crystal & method & remark & interstitial O migration energy along [1$\bar{1}$0] [eV] & interstitial O migration energy along [11$\bar{2}$] [eV] \\
\hline
O diffusion along the Σ9 (111)/(-1-15)[1-10] asymmetric tilt grain boundary in fcc Cu & DFT (r2SCAN) & this method missed its lab check & 0.21 & 1.54 \\